First-principles data

amorphous InGaZnO4, Zn atom (bonded to 4 O; 2.76 Å from the defect) at interstitial H (charge -1; as a hydroxyl; nearest metals Zn at 2.4 Å, In at 2.6 Å, In at 2.6 Å, Zn at 2.8 Å and In at 3.2 Å) by DFT-r2SCAN (remark: such values missed their lab check; a learned potential made the glass; it may ionize in a larger cell; metals trap two of the electrons, and in HSE06 such forms are almost never as stable as charge +1; includes a lasting rearrangement of the glass) -> zinc-67 quadrupolar coupling C_Q 30.7 MHz, EFG asymmetry parameter η 0.18